Computed values

Au₆Sn₂Sb (C2/m, monoclinic), 119Sn Mössbauer spectrum by r2SCAN => isomer shift against CaSnO3 or SnO2 (Sn) 2.54 mm/s, quadrupole splitting (Sn) 0.93 mm/s, field gradient Vzz (Sn) -10.9 ×10²¹ V/m², field gradient's asymmetry (Sn) 0.39
Sc₆RhSn₂ (P-62m, hexagonal), 119Sn Mössbauer spectrum by r2SCAN => isomer shift against CaSnO3 or SnO2 (Sn) 1.81 mm/s, quadrupole splitting (Sn) -1.37 mm/s, field gradient Vzz (Sn) 16.5 ×10²¹ V/m², field gradient's asymmetry (Sn) 0.00
NiRhZnSn (F-43m, cubic), 119Sn Mössbauer spectrum by r2SCAN => isomer shift against CaSnO3 or SnO2 (Sn) 1.24 mm/s, quadrupole splitting (Sn) 0.00 mm/s
ScSnMoO₆ (P4₂nm, tetragonal), 119Sn Mössbauer spectrum by r2SCAN => isomer shift against CaSnO3 or SnO2 (Sn) 0.23 mm/s, quadrupole splitting (Sn) -0.63 mm/s, field gradient Vzz (Sn) 7.16 ×10²¹ V/m², field gradient's asymmetry (Sn) 0.60
MnSnF₆ (R-3, rhombohedral), 119Sn Mössbauer spectrum by r2SCAN => isomer shift against CaSnO3 or SnO2 (Sn) -0.28 mm/s, quadrupole splitting (Sn) 0.07 mm/s, field gradient Vzz (Sn) -0.86 ×10²¹ V/m², field gradient's asymmetry (Sn) 0.01
Mg₂Ga₄Sn (P-1, triclinic), 119Sn Mössbauer spectrum by r2SCAN => isomer shift against CaSnO3 or SnO2 (Sn) 2.44 mm/s, quadrupole splitting (Sn) 0.74 mm/s, field gradient Vzz (Sn) -8.00 ×10²¹ V/m², field gradient's asymmetry (Sn) 0.85
In₆SnTe₁₀ (C2, monoclinic), 119Sn Mössbauer spectrum by r2SCAN+rVV10 => isomer shift against CaSnO3 or SnO2 (Sn) 3.65 mm/s, quadrupole splitting (Sn) -0.25 mm/s, field gradient Vzz (Sn) 2.89 ×10²¹ V/m², field gradient's asymmetry (Sn) 0.53
La₃Sn (I4/mmm, tetragonal), 119Sn Mössbauer spectrum by r2SCAN => isomer shift against CaSnO3 or SnO2 (Sn) 1.81 mm/s, quadrupole splitting (Sn) -0.58 mm/s, field gradient Vzz (Sn) 7.03 ×10²¹ V/m², field gradient's asymmetry (Sn) 0.00